DFT results

- Ca2NiFeO4 in I4/mmm: DFT (r2SCAN) volume 11.6 Å³/atom
- NaLuSi2O4(OH)4 in C2, No. 5: r2SCAN+rVV10 volume 9.1 Å³/atom